compound & system & method & remark & BDE(0 K) [eV] \\
\hline
gas-phase dissociation WCpH2 → WCpH + H & - & CCSD(T)//ωB97X-D3(BJ) & not checked against measurements; a ground state's spin is unsure & 2.96 \\
gas-phase dissociation TaCl(OMe) → Ta(OMe) + Cl & - & PBE0-D3(BJ)//ωB97X-D3(BJ) & not checked against measurements; a ground state's spin is unsure & 5.42 \\
gas-phase dissociation Sn(O)Me2 → SnMe2 + O & - & ωB97M-V//ωB97X-D3(BJ) & not checked against measurements & 3.55 \\
cleavage of the Ge(SiH3)–H bond in gas-phase GeH(SiH3) & - & B2GP-PLYP-D3(BJ)//ωB97X-D3(BJ) & not checked against measurements & 2.81 \\
cleavage of the ZrCl4–AsH3 bond in gas-phase ZrCl4(AsH3) & - & PBE0-D3(BJ)//ωB97X-D3(BJ) & not checked against measurements & 0.33 \\
gas-phase dissociation WOCl4(OMe2) → WOCl4 + Me2O & - & PBE0-D3(BJ)//ωB97X-D3(BJ) & not checked against measurements & 0.65 \\
cleavage of the C2–F bond in gas-phase C2F & parent molecule: fluoroethynyl radical & PBE0-D3(BJ)//ωB97X-D3(BJ) & not checked against measurements & 5.00 \\
gas-phase dissociation RuEt → Ru + C2H5 & - & r²SCAN-D4//ωB97X-D3(BJ) & not checked against measurements; a species has a lower, rearranged form; an atom's spin-orbit lowering may be too small & 2.09 \\
gas-phase dissociation Zn(tBu) → Zn + tBu & - & PBE0-D3(BJ)//ωB97X-D3(BJ) & not checked against measurements & 0.23 \\
gas-phase dissociation Rh(thd) → Rh + thd & thd: 2,2,6,6-tetramethyl-3,5-heptanedionato & ωB97M-V//ωB97X-D3(BJ) & not checked against measurements; a ground state's spin is unsure; spin-contaminated; an atom's spin-orbit lowering may be too small & 3.53 \\
gas-phase dissociation ScMe3 → ScMe2 + CH3 & - & B2GP-PLYP-D3(BJ)//ωB97X-D3(BJ) & not checked against measurements & 2.87 \\
the gas-phase dissociation ZrF → Zr + F & - & B2GP-PLYP-D3(BJ)//ωB97X-D3(BJ) & not checked against measurements; a ground state's spin is unsure; spin-contaminated; an atom's spin-orbit lowering may be too small & 6.30 \\
cleavage of the NbO2–Cl bond in gas-phase NbO2Cl & - & r²SCAN-D4//ωB97X-D3(BJ) & not checked against measurements & 4.72 \\
cleavage of the CoH–H bond in gas-phase CoH2 & - & PBE0-D3(BJ)//ωB97X-D3(BJ) & not checked against measurements & 2.36 \\
the gas-phase dissociation SiF3(NH2) → SiF2(NH2) + F & - & B2GP-PLYP-D3(BJ)//ωB97X-D3(BJ) & not checked against measurements & 6.96 \\
cleavage of the CCl2Br–H bond in gas-phase CHCl2Br & - & ωB97M-V//ωB97X-D3(BJ) & not checked against measurements & 3.95 \\
cleavage of the LaCl–O bond in gas-phase LaOCl & - & CCSD(T)//ωB97X-D3(BJ) & not checked against measurements; a ground state's spin is unsure & 7.71 \\
the gas-phase dissociation SiCl3I → SiCl2I + Cl & - & B2GP-PLYP-D3(BJ)//ωB97X-D3(BJ) & not checked against measurements & 4.46 \\
gas-phase dissociation TaCl4(dmp) → TaCl3(dmp) + Cl & dmp: 3-dimethylaminopropyl & PBE0-D3(BJ)//ωB97X-D3(BJ) & not checked against measurements & 3.80 \\
cleavage of the AlCl–AsH3 bond in gas-phase AlCl(AsH3) & - & PBE0-D3(BJ)//ωB97X-D3(BJ) & not checked against measurements & 0.14 \\
cleavage of the Mo(OH)–Cl bond in gas-phase MoCl(OH) & - & B2GP-PLYP-D3(BJ)//ωB97X-D3(BJ) & not checked against measurements & 4.28 \\
gas-phase dissociation ZnEt(SMe) → Zn(SMe) + C2H5 & - & ωB97M-V//ωB97X-D3(BJ) & not checked against measurements & 2.84 \\
Rh(NH2)(g) dissociating to Rh(g) and NH2(g) & - & r²SCAN-D4//ωB97X-D3(BJ) & not checked against measurements; a ground state's spin is unsure; an atom's spin-orbit lowering may be too small & 2.57 \\
gas-phase dissociation AlMe(SiMe3) → Al(SiMe3) + CH3 & - & ωB97M-V//ωB97X-D3(BJ) & not checked against measurements & 2.13 \\